Simulation summary

Task: estimate the r2SCAN result for an isolated Al solute atom in monoclinic Fe2Co5 in C2/m, #12.
Answer: solution enthalpy ΔH_sol of aluminum -0.92 eV, E_sol(Al) at the solubility limit 0.24 eV and relaxation volume of the Al solute 1.0 Å3

Task: estimate the r2SCAN result for an isolated Al solute atom in monoclinic Co2Ir in Cm, #8.
Answer: solution enthalpy ΔH_sol of aluminum -1.21 eV, E_sol(Al) at the solubility limit 0.86 eV and relaxation volume of the Al solute 2.0 Å3

Q: What does r2SCAN give for an isolated Al solute atom in monoclinic Ta2Mo2C3 in C2/m, #12?
A: The solution enthalpy ΔH_sol of aluminum is 0.57 eV, the E_sol(Al) at the solubility limit is 1.36 eV and the relaxation volume of the Al solute is -3.1 Å3.